* hydroxylated α-Al2O3 (0001) with a bridging OH density of 15.3 nm⁻², reaction O-H* + O-Si(OH)3* → (O)2Si(OH)2* + H2O (condensation; following O-H* + SiCl4 → O-SiCl3* + HCl and then O-SiCl3* + H2O → O-SiCl2(OH)* + HCl and then O-SiCl2(OH)* + H2O → O-SiCl(OH)2* + HCl and then O-SiCl(OH)2* + H2O → O-Si(OH)3* + HCl; the grafted Si is bonded to one O of the surface), simulation cell of area 1.37 nm²: transition-state theory on rev-vdW-DF2//r2SCAN+rVV10 (remark: not checked against measurements) base-10 logarithm of the rate constant in s⁻¹ for crossing the activation barrier at 100 °C -2.1, base-10 logarithm of the rate constant in s⁻¹ for crossing the activation barrier at 200 °C 1.1, base-10 logarithm of the rate constant in s⁻¹ for crossing the activation barrier at 300 °C 3.2, base-10 logarithm of the rate constant in s⁻¹ for crossing the activation barrier at 400 °C 4.6
* single Ag adatom on the Al(110) surface: transition-state theory on r2SCAN+rVV10 (remark: this method missed its lab check on barriers) per-path rate constant for hopping in the direction with the second-lowest barrier at 25 °C 0.0046 s⁻¹, per-path rate constant for hopping in the direction with the second-lowest barrier at 100 °C 4.4 s⁻¹, per-path rate constant for hopping in the direction with the second-lowest barrier at 250 °C 11000 s⁻¹, per-path rate constant for hopping in the direction with the second-lowest barrier at 400 °C 840000 s⁻¹
* monoclinic HfO2 [P21/c], La on Hf's site, charge +2, spin 3/2, about C1 symmetry, nucleus: Hf with 7 O at 2.00 to 2.31 Å, 7.45 Å from the atom with the most spin: DFT-HSE06 (remark: a lower, rearranged state exists; the isotropic part lacks core polarization) Hf-177 isotropic HFCC -8.00 MHz, dipolar ¹⁷⁷Hf hyperfine coupling constant T (A∥ = a_iso + 2T) 0.40 MHz
* Ta [P4_2/mnm], He–vacancy complex, energetically most favorable Ta site, He adjacent to 2 Ta: DFT-r2SCAN net Bader charge of helium -0.12 e, Bader atomic volume of helium 5.6 Å³
* ZnO (P63mc) with Nb on 1.39% of the Zn sites (5.9×10²⁰ cm⁻³), periodic array of neutral dopants, at the undoped r2SCAN lattice, site symmetry m, no spin-orbit coupling: TASK on r2SCAN geometries (remark: not checked against measurements; another form is close in energy, and other methods may prefer it) Nb d-band center (minority spin, in the conduction band) relative to the valence band maximum 4.77 eV, bottom of the minority-spin niobium d level in the conduction band above the valence band edge 4.42 eV, upper edge of the minority-spin Nb d resonance in the conduction band relative to the VBM 5.02 eV, degree of filling of the minority-spin niobium d impurity level lying in the conduction band 0.0 %, Nb-projected weight of the minority-spin Nb d level within the conduction band 56 %
* HfZrO4 [Pc], F on O's site next to La on Zr's site, an ordered alloy, in its lowest form at each charge: DFT-r2SCAN (remark: not checked against measurements) relaxation volume of the defect with charge 0 13.2 Å³, slope of the defect formation energy versus biaxial strain in the (001) plane (tensile positive) for charge state 0 -238 meV/%, strain coefficient of the formation energy for uniaxial stress along [100], tension positive, charge state q = 0 -68 meV/%
* otherwise clean GaN(10-10), reaction GaCl2* → GaCl* + Cl* (decomposition of an adsorbed fragment; the group's Cl moves to a surface N atom that is two bonds from its site, and its Ga atom bonds to a surface Ga atom that is three or more bonds from its site) at two bonded surface atoms (Ga-H and N-GaCl2), 1.32 nm² cell: r2SCAN+rVV10 (remark: the surface rearranged as it relaxed) Bader partial charge of the reacting nitrogen atom at the transition state -1.18 e, Bader partial charge of the reacting chlorine atom at the transition state -0.25 e
* one N atom replacing one O atom in amorphous Ga-Zn oxide (Ga:Zn atomic ratio 1:1), on a fourfold-coordinated O site with Ga (1.85, 1.89 Å) and Zn (2.12, 2.25 Å) neighbors in the defect-free host: DFT-HSE06 (remark: a learned potential made the glass; not checked against measurements, and a related check on crystals missed; one site in one model) charge-state transition level (-1/+1) referenced to the VBM 1.26 eV
* zincite (ZnO), Cu_Zn–In_Zn, charge +1, spin 1/2, about C1 symmetry, nucleus: O with 1 Cu at 1.93 Å and 3 Zn at 1.98 to 1.99 Å, 1.93 Å from the atom with the most spin: DFT-HSE06 integrated p spin density inside the atomic PAW sphere 0.068 electrons
* α-cristobalite SiO2(101) with 4.9 single silanols per nm², band of the antisymmetric Si-C stretch of CH3 bonded to Si (mixed with the motion of the slab's own bonds; rock of CH3 bonded to Si; 2 modes per cell) at the reacting site before the step O-SiMe3* + AlMe3 → O-AlMe2* + SiMe4 (earlier: SiMe3(NMe2) binds at O-H and loses NMe2 as HNMe2), 1.6 nm² cell: rev-vdW-DF2 (remark: not checked against measurements; less sure, as it couples to atoms that were held) IR band intensity per simulation cell (electric field along the surface normal) 0.1 km/mol
* monoclinic ZrO2 [P21/c], Ti on Zr's site next to Y on Zr's site, charge 0, spin 1/2, about C1 symmetry, nucleus: O with 3 Zr at 2.05 to 2.17 Å, 2.7 Å from the atom with the most spin: r2SCAN on HSE06 geometries (remark: a lower, rearranged state exists) e²qQ/h for ¹⁷O -0.46 MHz, spin density integrated over the atom's Voronoi cell 0.046 electrons
* amorphous InGaZnO_x (In/Ga/Zn molar ratio 4/1/1), In atom (bonded to 6 O at 2.07 to 2.27 Å), quenched, defect-free, sample ID 7: DFT-r2SCAN (remark: such values missed their lab check, which had only other elements; a learned potential made the glass) C_Q(¹¹⁵In) -225 MHz, electric-field-gradient (EFG) asymmetry η 0.79
* RhSi [Pnma], Mg on Rh's site: PBEsol on r2SCAN geometries (remark: not checked against measurements) dissolution energy of Mg with elemental bulk Mg and Rh as reference states 2.11 eV
* a-La2O3, reaction La-O + H2O → La-OH + H-O of one molecule with one La-O bond, at one 2.45 Å bond chosen for a low-lying TS, where the attacked La has 6 O neighbors and the leaving O has 4 La, at 91°, 102° and 152° to the bond: r2SCAN on r2SCAN+rVV10 geometries (remark: not checked against measurements; a learned potential made the glass; other bonds change too; the search is unsure in glasses with a metal) insertion energy of the intact molecule from the gas phase to a site beside the bond in the empty glass -1.25 eV
* monoclinic Ga2O3, Al_Ga–V_O, Ga site: 6-fold O coordination, mean distance 2.00 Å, O site: 4-fold Ga coordination, mean distance 2.01 Å, net moment 0 μB (q = +2) and 1 μB (q = +1), metastable geometry for q = +1: DFT-r2SCAN (remark: one charge is never the lowest (negative U); it has rearranged away from the named sites; the pair isn't bound at some charges; this method missed its lab check) charge-state transition level (+1/+2) referenced to the VBM 2.93 eV, charge-state transition level (+1/+2) under the CBM 0.09 eV
* amorphous InGaZnO_x (In/Ga/Zn molar ratio 4/2/3), O atom (neighbours Ga at 1.93 Å (which has 4 O), In at 2.10 Å (3 O), In at 2.10 Å (5 O), Zn at 2.30 Å (5 O); 3.19 Å from the defect) at an O vacancy holding one H (charge 0; as H on metal; the missing O was bonded to 3 In and 1 Zn; nearest metals In at 1.9 Å, In at 2.4 Å, Zn at 2.5 Å, In at 2.6 Å and Zn at 3.6 Å): DFT-r2SCAN (remark: not checked against measurements; a learned potential made the glass; it may ionize in a larger cell; this form is never the stable one in HSE06) ¹⁷O isotropic hfcc -60.8 MHz, oxygen-17 principal hyperfine parameter A of smallest magnitude -50.9 MHz, ¹⁷O HFC tensor principal value of intermediate magnitude -51.0 MHz, oxygen-17 principal hyperfine parameter A of largest magnitude -80.7 MHz